## BaMgTe2 [R3m, rhombohedral]
MGGAC results
remark: doubtful
electron effective mass: 0.66 electron masses

## LuInV2O8 [I-4m2, tetragonal]
MS-B86bl results
electron effective mass: 1.88 electron masses

## Ba2AgN [R3m]
r2SCAN results
electron effective mass: 0.28 electron masses

## LaInF4 [C2/c]
PBEsol results
electron effective mass: 0.60 electron masses

## Be2SiCN4 [I2_12_12_1, orthorhombic]
mBJ results
electron effective mass: 0.84 electron masses

## CsLiMnTe2 [I-4m2]
HSEsol results
remark: not the ground state
electron effective mass: 0.65 electron masses

## RbTlHfF6 [P312, trigonal]
LDA results
electron effective mass: 1.23 electron masses

## ScGa2AlN4 [Amm2, orthorhombic]
r2SCAN results
electron effective mass: 0.26 electron masses

## TiGe2O6 [P-31m, trigonal]
r2SCAN results
electron effective mass: 1.35 electron masses

## Sn3Te2I2 [C2/m, monoclinic]
rVV10 results
electron effective mass: 0.20 electron masses

## Tl2AsPF8 [C2, monoclinic]
r2SCAN results
electron effective mass: 1.38 electron masses

## SrCaNI [P-3m1, trigonal]
PBEsol results
electron effective mass: 0.67 electron masses

## SnHfSi2O8 [Cmmm, orthorhombic]
PBEsol results
electron effective mass: 0.38 electron masses

## Cd3ZnSeTe3 [R3m, rhombohedral]
optB88-vdW results
remark: doubtful: the gap is so narrow that the bands may be inverted
electron effective mass: 0.04 electron masses

## AlScIn2N4 [P2/m, monoclinic]
r2SCAN results
electron effective mass: 0.18 electron masses

## K2PbZnF6 [Fm-3m, cubic]
r2SCAN results
electron effective mass: 0.72 electron masses

## CsSnTlCl6 [P312]
mTASK results
remark: doubtful
electron effective mass: 4.88 electron masses

## BeTlAlSe4 [I-4]
BEEF-vdW results
electron effective mass: 0.14 electron masses

## KFeO3 [R3]
r2SCAN results
electron effective mass: 5.69 electron masses

## Ba2CdO3 [Immm, orthorhombic]
PBEsol results
electron effective mass: 0.35 electron masses

## Cd2Si2PSb2As [C2, monoclinic]
PBEsol results
remark: doubtful: the gap is so narrow that the bands may be inverted
electron effective mass: 0.05 electron masses

## BaAlGaSe4 [Ama2, orthorhombic]
PBEsol results
electron effective mass: 0.41 electron masses

## Ba3SrSn2S8 [C2, monoclinic]
HISS results
electron effective mass: 0.46 electron masses

## AuAlS2 [P4_2/m, tetragonal]
MN15-L results
electron effective mass: 0.64 electron masses

## Mg2ScNbO6 [R3]
r2SCAN results
remark: doubtful
electron effective mass: 2.18 electron masses

## barium metatantalate (BaTa2O6) [P-31m, trigonal]
PBEsol results
remark: doubtful
electron effective mass: 1.89 electron masses

## RbK4AgSb2 [R-3m, rhombohedral]
PBEsol+D4+SOC results
electron effective mass: 0.18 electron masses

## Ti2Si5C7 [R3m, rhombohedral]
r2SCAN+SOC results
electron effective mass: 0.50 electron masses

## CdHgZn2Te4 [Amm2, orthorhombic]
r2SCAN results
electron effective mass: 0.07 electron masses

## KLiPdCl6 [P312]
AM05 results
remark: doubtful
electron effective mass: 6.28 electron masses

## Na2LiS3 [Cm, monoclinic]
r2SCAN results
electron effective mass: 0.72 electron masses

## ZnInGaSeS2Te [P1, triclinic]
WC results
electron effective mass: 0.15 electron masses